Calculated properties

| Compound | Symmetry | System | Functional | Remark | Result |
|---|---|---|---|---|---|
| CaCrO4 | I41/amd | neutral Cr-on-Ca antisite, 36-atom cell | r²SCAN0 | doubtful | computed maximum bandgap in the neighbourhood of the Fermi energy 2.105 eV |
| nickel(II) bromide | - | sulfur dopant on a bromine site in a sheet, substitution level 1/24 | LDA | - | work function φ 5.76 eV |
| monoclinic Bi4SeTe5 | P2/m | freestanding sheet, 1 monolayer | PET-OMat-S+D3(BJ) (machine-learned potential) | - | cleavage energy E_cl 0.41 J/m² |
| rhombohedral InAlGa2O6 | R3 | - | HSE06@PBE | - | computed band gap 4.35 eV |
| monoclinic Si3Ge | Cc | - | PET-OMAD-S (machine-learned potential) | - | V/N 18.6 Å³/atom |
| tetragonal TlAuSe2 | I-4m2 | (100) surface, 9.2 Å thick layer | r²SCAN | - | mean nearest-neighbor separation 2.646 angstrom; film thickness (nucleus to nucleus) 9.227 angstrom; shortest interatomic contact 2.342 angstrom |
| YCI | - | nitrogen dopant on a carbon site in a sheet, x_N = 25% | LDA | doubtful | work function φ 4.49 eV |
| monoclinic In5Ag4Au3 | Cm | - | PBE | - | electronic density of states near the Fermi level (within about 0.4 eV) 0.291 states/eV per atom |
| hexagonal Sn3Ba | P6_3/mmc | (0001) surface, 8.1 Å thick layer | PBEsol | - | mean nearest-neighbor separation 3.179 angstrom; film thickness (nucleus to nucleus) 5.174 angstrom; shortest interatomic contact 3.039 angstrom |
| monoclinic PdRuGeSi | P2_1 | - | r²SCAN | - | shortest interatomic contact 2.457 angstrom |
| monoclinic Lu4SO5 | C2 | - | MACE-MPA-0+D3(BJ) (machine-learned potential) | - | heat of formation -3.54 eV per atom |
| W3GeSi5 | Fmm2 | (010) surface, 20.7 Å film | r²SCAN | - | work function φ 4.25 eV |
| monoclinic V2PAsS6 | Cm | - | LDA | - | net magnetization 0.40 μB per atom |
| ScGe2SbS5 | P3m1 | - | HSE06 | - | computed band gap 1.08 eV |
| SnGe2SeTe2 | Cm | (010) surface, 10.4 Å film | PBEsol | - | electron affinity χ 4.20 eV |
| rosiaite-type calcium metaantimonate | - | (11-20) surface, 10.5 Å thick layer | PBEsol | - | mean nearest-neighbor separation 2.003 angstrom; film thickness (nucleus to nucleus) 9.875 angstrom; shortest interatomic contact 1.864 angstrom |